Calculated properties

[r2SCAN meta-GGA] bulk 2H-tungsten(IV) selenide (space group P63/mmc), Fe interstitial migration, q = 0, unpaired electrons: 2: barrier to migration along the (0 0 1) plane = 0.70 eV, upper limit on E_mig for 3D diffusion = 1.38 eV
[r²SCAN with HSE06 band edges] tetragonal AlZn2AgSe4 (space group I-42m), V_Zn defect, in the growth that favours it most (remark: further charges may be stable): midgap formation energy = 0.88 eV
[r²SCAN with HSE06 band edges] Ruddlesden-Popper Sr2TiO4 (space group I4/mmm), Sr vacancy, in the growth that favours it most: midgap formation energy = 2.03 eV
[r2SCAN meta-GGA] Ag0.5Cu1.5O (space group Pn-3m), random alloy: formation energy from the elements = -0.41 eV/atom
[r2SCAN meta-GGA] rhombohedral molybdenum triboride(10-11) surface (space group R-3m), 2 B termination above Mo, 2 B and Mo: work function Φ = 5.86 eV
[r²SCAN+rVV10 with HSE06 band edges] orthorhombic Bi3B5O12 (space group Pnma), F_O defect, site 4c at 0.34 0.25 0.15, in the growth that favours it most: formation energy at the VBM for charge state +1 = -2.14 eV, formation energy at the VBM for charge state 0 = 1.36 eV, formation energy at the VBM for charge state -1 = 5.64 eV
[HSE06 hybrid DFT] diamond cubic Si (space group Fd-3m), Pt on Si's site next to Sn on Si's site (remark: shallow levels aren't counted): most positive stable charge state = 2 e, lowest stable charge state = -1 e
[HSE06 hybrid DFT] α-manganese(II) molybdate(001) surface (space group C2/m), O termination above Mo, from the bulk band edges: electron affinity = 4.05 eV